First-principles data

ωB97M-V/SMD//B3LYP-D4 predicts that the aqueous reaction H2O + GaCl2(AsH2)(H2O) → AsH3 + GaCl2(OH)(H2O) (undissociated molecules at 1 mol/L in pure water, no explicit solvent) (remark: checked against only a few measurements) has a free-energy change ΔG from reactants to products at 25 °C of 2.8 kJ/mol and an electronic reaction energy of 22.3 kJ/mol.
r²SCAN-D4/SMD//B3LYP-D4 predicts that the aqueous reaction H3PO4 + Ge(OH)3(OGeF3) → P(O)(OH)2(OGeF3) + Ge(OH)4 (undissociated molecules at 1 mol/L in pure water, no explicit solvent) (remark: checked against only a few measurements) has a free-energy change ΔG from reactants to products at 25 °C of 15.2 kJ/mol.